DFT results

## skutterudite LaPt<sub>4</sub>Ge<sub>12</sub>
DFT-r2SCAN results
elastic shear modulus: 21 GPa
modulus of elasticity: 60 GPa

## CaAgSb (space group Pnma)
DFT-r2SCAN results
ΔH<sub>f</sub>: -0.8 eV atom⁻¹

## Ba<sub>3</sub>Fe<sub>2</sub>O<sub>6</sub> (space group R-3)
DFT-r2SCAN results
largest atomic magnetic moment: 3.52 μB
spontaneous magnetization: 0.00 T
ferromagnetic stabilization energy relative to the lowest competing magnetic order: -244 meV per magnetic atom

## MgSb<sub>2</sub>Te<sub>4</sub> (space group R-3m)
r2SCAN+rVV10 results
κ<sub>lat</sub> along the a axis at room temperature from the phonon Boltzmann equation in r2SCAN: 1.91 W/m-K
lattice thermal conductivity along the b axis at room temperature (BTE, r2SCAN): 1.91 W/m-K
lattice thermal conductivity κ<sub>L</sub> in the c direction at room temperature from the phonon BTE with the r2SCAN functional: 0.64 W/m-K
r2SCAN BTE mean free path Λ<sub>50</sub> at 50% thermal conductivity accumulation at room temperature: 12.4 nm
κ<sub>L</sub> (avg., isotopically pure, 300 K, r2SCAN-BTE): 1.49 W/m-K
Γ<sub>4ph</sub>/Γ<sub>total</sub> of heat-carrying phonons at room temperature (r2SCAN, BTE): 9.4 %

## AlSiTe (0001) surface (space group R-3m)
DFT-r2SCAN results
ionization potential (IP): 5.1 eV

## orthorhombic perovskite strontium plumbate
r2SCAN, without spin-orbit coupling, over all directions results
CBM effective mass: 0.60 m0

## Ba<sub>5</sub>SnI<sub>5</sub> (110) surface (space group C2/m)
DFT-r2SCAN results
specific surface energy: 0.3 J m⁻²

## Y<sub>2</sub>CuGaGe<sub>2</sub> (space group Pmm2)
DFT-r2SCAN results
incompressibility: 92 GPa

## Cu2SiSe3 (space group Cc)
r2SCAN+rVV10 results
cell volume per atom: 20 A^3/atom

## Ho<sub>3</sub>NTe<sub>3</sub> (space group P2<sub>1</sub>/c)
DFT-HSE06 results
cell volume per atom: 28 A^3/atom

## ZnTi<sub>6</sub>N<sub>4</sub> (0001) surface (space group P6<sub>3</sub>/mmc)
DFT-r2SCAN results
specific surface energy: 1.9 J m⁻²

## NaGe<sub>3</sub>SbTe<sub>5</sub> (10-17) surface (space group R3m)
r2SCAN+rVV10 results
specific surface energy: 0.4 J m⁻²

## Ta<sub>5</sub>W<sub>5</sub>Mo<sub>2</sub> (space group C2/m)
DFT-r2SCAN results
cell volume per atom: 17 A^3/atom

## Y2MgCu2 (space group P4/mbm)
DFT (LDA) results
repulsive spin-fluctuation interaction strength μ<sub>s</sub>: 0.27

## Si2S (space group Cmcm)
optB86b-vdW results
calculated energy band gap: 0.0 eV

## pyrochlore lanthanum hafnate (space group Fd-3m)
DFT-PBEsol results
elastic shear modulus: 92 GPa
modulus of elasticity: 235 GPa